Simulation summary

## pristine p(2×2)-reconstructed Ge(100) with buckled dimers, surface Ge atom (bonded to 3 Ge, and to C of the adsorbate; 0.5 Å below the adsorbate-free surface's top heavy atom) beside intact adsorbed hexafluorobutadiene, coverage 0.78 per nm²
PBEsol ΔSCF on r2SCAN+rVV10 geometries results
remark: its lab check passed, but had no case like this; a 3p hole stands in for the 3d one
core-level Ge 3d5/2 binding energy (from the vacuum level of the adsorbate-free surface, calibrated to one measured line): 34.11 eV
core-level Ge 3d5/2 binding-energy shift (relative to the substrate's own line): 0.29 eV